Computed values

Formula, Theory, Remark, Static k value
"melt-quenched amorphous Ge–Te–Se (23 at.% Ge, 44 at.% Te and 33 at.% Se)", r2SCAN, a learned potential made the glass, 17.0
amorphous Zr64Ti8Nb6Te22 oxide, r2SCAN, a learned potential made the glass, 20.5
"melt-quenched amorphous As–Sb–Se (34 at.% As, 27 at.% Sb and 39 at.% Se)", r2SCAN, a learned potential made the glass, 22.5
melt-quenched amorphous TaAlHfOx (Ta:Al:Hf = 56:34:10), r2SCAN, a learned potential made the glass, 13.9
melt-quenched amorphous SiZnPOx (Si:Zn:P = 54:34:12), r2SCAN, a learned potential made the glass, 5.42
"melt-quenched amorphous Hf-Si-O-N (cation ratio Hf:Si = 94:6, N/(N+O) = 0.32)", r2SCAN, a learned potential made the glass, 20.4
melt-quenched amorphous TaWOx (Ta:W = 67:33), r2SCAN, a learned potential made the glass, 17.3